Simulation summary

* Hf4N3 [R3m]: DFT (r2SCAN) transport spin polarization (negative if minority spins dominate) -28 %, lowest intraband plasma frequency over all polarization directions 2.09 eV, maximum plasma frequency over all directions 2.28 eV, ρλ product 30.0 10⁻¹⁶ Ω m², best-axis resistivity scaling figure of merit ρ0 × λ 28.7 10⁻¹⁶ Ω m², resistivity–mean free path product along the least favorable axis 30.7 10⁻¹⁶ Ω m²
* CuZr4P [P4/mcc]: DFT (r2SCAN) transport spin polarization (negative if minority spins dominate) 0.00 %, lowest intraband plasma frequency over all polarization directions 2.55 eV, maximum plasma frequency over all directions 3.74 eV, ρλ product 18.0 10⁻¹⁶ Ω m², best-axis resistivity scaling figure of merit ρ0 × λ 13.1 10⁻¹⁶ Ω m², resistivity–mean free path product along the least favorable axis 22.1 10⁻¹⁶ Ω m²
* ZrGeSb [P4/nmm]: DFT (r2SCAN) transport spin polarization (negative if minority spins dominate) 0.00 %, lowest intraband plasma frequency over all polarization directions 2.34 eV, maximum plasma frequency over all directions 5.17 eV, ρλ product 18.6 10⁻¹⁶ Ω m², best-axis resistivity scaling figure of merit ρ0 × λ 13.8 10⁻¹⁶ Ω m², resistivity–mean free path product along the least favorable axis 61.1 10⁻¹⁶ Ω m²
* Pt2RhGe [Fmmm]: DFT (r2SCAN) transport spin polarization (negative if minority spins dominate) 0.00 %, lowest intraband plasma frequency over all polarization directions 2.78 eV, maximum plasma frequency over all directions 3.31 eV, ρλ product 13.8 10⁻¹⁶ Ω m², best-axis resistivity scaling figure of merit ρ0 × λ 11.7 10⁻¹⁶ Ω m², resistivity–mean free path product along the least favorable axis 18.0 10⁻¹⁶ Ω m²
* NbMo4 [C2/m]: DFT (r2SCAN) transport spin polarization (negative if minority spins dominate) 0.00 %, lowest intraband plasma frequency over all polarization directions 7.55 eV, maximum plasma frequency over all directions 7.81 eV, ρλ product 7.6 10⁻¹⁶ Ω m², best-axis resistivity scaling figure of merit ρ0 × λ 7.1 10⁻¹⁶ Ω m², resistivity–mean free path product along the least favorable axis 7.8 10⁻¹⁶ Ω m²
* Au2Mg3 [I4/mmm]: DFT (r2SCAN) transport spin polarization (negative if minority spins dominate) 0.00 %, lowest intraband plasma frequency over all polarization directions 7.44 eV, maximum plasma frequency over all directions 7.82 eV, ρλ product 10.8 10⁻¹⁶ Ω m², best-axis resistivity scaling figure of merit ρ0 × λ 10.4 10⁻¹⁶ Ω m², resistivity–mean free path product along the least favorable axis 11.5 10⁻¹⁶ Ω m²
* Nb5Sr5O17 [Pnnm]: DFT (r2SCAN) transport spin polarization (negative if minority spins dominate) 0.00 %, lowest intraband plasma frequency over all polarization directions 0.14 eV, maximum plasma frequency over all directions 2.42 eV, ρλ product 86.7 10⁻¹⁶ Ω m², best-axis resistivity scaling figure of merit ρ0 × λ 31.9 10⁻¹⁶ Ω m², vF (rms) 2.70 10⁵ m/s
* Nb3Si2 [P4/mbm]: r²SCAN+rVV10 transport spin polarization (negative if minority spins dominate) 0.00 %, vF (rms) 3.80 10⁵ m/s, lowest intraband plasma frequency over all polarization directions 3.03 eV, ρλ product 12.9 10⁻¹⁶ Ω m², best-axis resistivity scaling figure of merit ρ0 × λ 11.4 10⁻¹⁶ Ω m², resistivity–mean free path product along the least favorable axis 17.8 10⁻¹⁶ Ω m²